Simulation summary

- Pb2SeTe in Pmm2, +2.4% uniaxial strain along [010], other dimensions held: HSE06 lowest zone-center optical phonon frequency (negative if imaginary) -60.57 cm⁻¹